| crystal | symmetry | case | theory | remark | result | experiment |
|---|---|---|---|---|---|---|
| Al2 Cd3 Ga1 Ir6 | Cmmm | - | r²SCAN | - | density of states within about 0.4 eV of the Fermi energy 0.369 states/eV per atom; highest zone-center phonon frequency of the computed cell 346.7 cm-1; alloy formation enthalpy from the P4/mmm parent compounds Ir2CdAl and Ir2CdGa 0.984 meV/atom | - |
| AlB2-type HfB2 | - | +1% [1-100] uniaxial strain | PBEsol | - | density of states within about 0.2 eV of the Fermi energy 0.096 states/eV per atom; ΔE vs. the undeformed cell 1.747 meV/atom; uniaxial stress σ (positive in tension) 5.691 GPa | - |
| Ga2 In1 N6 Sc3 | Pmmm | - | r²SCAN | - | electron effective mass 0.22 m_0 | - |
| SrMgZrPt2 | I-4m2 | - | PBEsol | - | K_0 92 GPa | - |
| La2CuAl3 | Cm | - | PBEsol | - | enthalpy of formation -0.40 eV/atom | - |
| Hg4 Pb1 Se1 Te4 | R3m | lattice fixed to that of CdHg4SeTe4 | PBEsol | without LO-TO splitting | maximum zone-center phonon frequency (no LO-TO splitting) 155 cm-1 | - |
| In1 La2 Sn1 | P4/mmm | - | HSE06 | - | enthalpy of formation -0.71 eV/atom | - |
| C2 In1 Nb4 Zn1 | P-6m2 | - | r²SCAN | - | computed band-gap energy 0.00 eV | - |
| Bi2Te3-type In2Te3 | - | +1.2% [0001] uniaxial strain | HSEsol | - | computed band-gap energy 0.00 eV | unstrained In2Te3 (α, F-43m): band gap = 1.2 eV (0 K) |
| Ta2VN3 | P-62c | - | PET-OMat-S (machine-learned potential) | - | mean atomic volume 10.9 Å^3/atom | - |
| Al1 Bi3 Ga3 P1 | Pmm2 | lattice fixed to that of Ga3AlPSb3 | r²SCAN | without LO-TO splitting | maximum zone-center phonon frequency (no LO-TO splitting) 394 cm-1 | - |
| As1 In1 Pd5 | P4/mmm | - | r²SCAN-L | - | density of states within about 0.2 eV of the Fermi energy 0.175 states/eV per atom | - |
| Ga3AlBAs5 | R3m | - | GFN1-xTB (tight binding) | - | mean atomic volume 21.3 Å^3/atom | - |
| Ag1 Ca1 Eu1 Mg1 | F-43m | - | HSE06 | not the ground state | density of states within about 0.2 eV of the Fermi energy 0.722 states/eV per atom; spin polarization near the Fermi level -4.61 %; arithmetic mean of the Voigt and Reuss shear moduli 11.14 GPa; Hill-averaged Young's modulus 28.98 GPa; stiffness matrix element C11 33.74 GPa; stiffness matrix element C12 19.56 GPa | - |
| Ag1 Pt2 Sc1 | I4/mmm | - | HSE06 | - | mean atomic volume 16.5 Å^3/atom | - |
| Al2 Ir1 Pt1 | Cmme | - | HSE12+SOC | - | computed band-gap energy 0.00 eV | - |